First-principles data

r²SCAN+rVV10 gives rock salt GaN with Ca on 12.5% of the cation sites and Ge on 12.5% of the cation sites (stress-free, one quasi-random Ga36Ca6Ge6N48 cell) an effective coordination number of gallium of 4.3, a mean bond distance of Ga to its bonded neighbours of 2.028 Å, an effective coordination number of germanium of 4.8, a mean bond distance of Ge to its bonded neighbours of 1.969 Å, an effective coordination number of calcium of 5.7 and a mean bond distance of Ca to its bonded neighbours of 2.397 Å.

r²SCAN+rVV10 gives layered hexagonal (held flat) GaN with Ca on 4.17% of the cation sites and Sn on 4.17% of the cation sites (stress-free, one quasi-random Ga44Ca2Sn2N48 cell) an effective coordination number of gallium of 3.6, a mean bond distance of Ga to its bonded neighbours of 1.948 Å, an effective coordination number of calcium of 4.6, a mean bond distance of Ca to its bonded neighbours of 2.251 Å, an effective coordination number of tin of 4.6 and a mean bond distance of Sn to its bonded neighbours of 2.095 Å.

r²SCAN+rVV10 gives Be/Ti co-substituted GaN in the layered hexagonal phase, kept flat, with cation-site fractions of 12.5% and 12.5%, respectively (unstressed, disorder represented by a single Ga36Be6Ti6N48 quasirandom cell) an effective coordination number of gallium of 3.6, a mean bond distance of Ga to its bonded neighbours of 1.936 Å, an effective coordination number of titanium of 3.9, a mean bond distance of Ti to its bonded neighbours of 1.940 Å, an effective coordination number of beryllium of 3.1 and a mean bond distance of Be to its bonded neighbours of 1.765 Å.